DFT results

| Compound | Case | Method | Remark | Result |
|---|---|---|---|---|
| (10-10)-plane 180° domain wall of wz-GaP | zigzag IDB*, -3% biaxial strain in the c-plane | LDA on r²SCAN+rVV10 geometries | not checked against measurements | E_DW 306 mJ/m²; E_a for one-step motion of the whole domain wall, per unit area 619.4 mJ/m² |
| 180° domain wall on (010) in polar orthorhombic (Pca21) ZrO2 | with the tetragonal pattern reversed and the polar layers shifted by half a cell, strained across the polar axis by +3% along a and 0% along b | GGA-PBEsol | not checked against measurements | E_DW 277.8 mJ/m²; change of P across the DW, with O remaining inside its cation tetrahedron 95.3 μC cm⁻² |
| the 180° domain wall on (31-40) in wurtzite ZnO | an IDB* with a kink every 3½ cells, whose step moves those kinks, at -1% biaxial strain across the polar axis | r²SCAN+rVV10 | not checked against measurements | E_DW 219.2 mJ/m²; E_a for one-step motion of the whole domain wall, per unit area 75.2 mJ/m²; E_c for barrierless motion of the whole domain wall (0 K) 19 MV/cm; polarization change from one side of the DW to the other 179.4 μC cm⁻² |
| (31-40)-plane 180° domain wall of wz-GaN | at +4% biaxial strain transverse to the polar axis, IDB* domain wall, kink-to-kink distance 3½ cells, step carried by the kinks already present | r²SCAN | not checked against measurements | E_DW 280.4 mJ/m²; E_a for one-step motion of the whole domain wall, per unit area 116.3 mJ/m²; polarization change from one side of the DW to the other 240.2 μC cm⁻² |
| 180° domain wall on (100) in polar orthorhombic (Pca21) Hf0.5Zr0.5O2 | with the tetragonal pattern kept and the polar layers in register, cations ordered in planes that alternate along c, at -3% biaxial strain across the polar axis | LDA on r²SCAN+rVV10 geometries | not checked against measurements; the cell's two walls differ | E_DW 281.1 mJ/m²; wall-migration barrier for the entire wall advancing one step, each O staying in its own cation tetrahedron 67.3 mJ/m² |
| (21-30)-plane 180° domain wall of wz-Al0.833B0.167N | array of kinks spaced 2.5 cells apart on an IDB*, wall moves as the kinks move, one random distribution of the atoms over 216 sites | LDA on r²SCAN+rVV10 geometries | not checked against measurements; a lower form on the path isn't counted | E_DW 336 mJ/m² |
| LiNb0.364Ta0.636O3 (space group R3c), 180° domain boundary on (11-20) | the Y wall, one random arrangement of 220 sites | LDA on r²SCAN+rVV10 geometries | not checked against measurements | E_DW 82 mJ/m²; mean barrier for sideways motion of the flat domain wall by one step 27 mJ/m² |
| the 180° domain wall on (31-40) in wurtzite ZnS | an IDB* with a kink every 3½ cells, whose step moves those kinks, at +4% biaxial strain across the polar axis | r²SCAN | not checked against measurements | E_DW 120.8 mJ/m²; E_a for one-step motion of the whole domain wall, per unit area 50.7 mJ/m²; polarization change from one side of the DW to the other 116.1 μC cm⁻² |
| (21-30)-plane 180° domain wall of wz-BN | IDB* inversion domain boundary, kinks every 2½ unit cells, wall step by motion of these kinks | LDA on r²SCAN+rVV10 geometries | not checked against measurements | E_DW 983.3 mJ/m²; E_a for one-step motion of the whole domain wall, per unit area 646.8 mJ/m² |
| (11-20)-plane 180° domain wall of wz-Al0.500Ga0.500N | armchair inversion domain boundary, single random configuration of 240 sites | r²SCAN on r²SCAN+rVV10 geometries | not checked against measurements | E_DW 339 mJ/m²; mean barrier for sideways motion of the flat domain wall by one step 330 mJ/m² |
| (10-10)-plane 180° domain wall of wz-Al0.583Mg0.278Ta0.139N | inversion domain boundary of zigzag IDB* type, one randomly generated alloy arrangement with 216 sites | r²SCAN+rVV10 | not checked against measurements; the walls aren't all flat | E_DW 183 mJ/m²; mean barrier for sideways motion of the flat domain wall by one step 270 mJ/m² |
| (21-30)-plane 180° domain wall of wz-Al0.630Sc0.370N | array of kinks spaced 2.5 cells apart on an IDB*, wall moves as the kinks move, one random distribution of the atoms over 216 sites | PBEsol on r²SCAN+rVV10 geometries | not checked against measurements | E_DW 180 mJ/m² |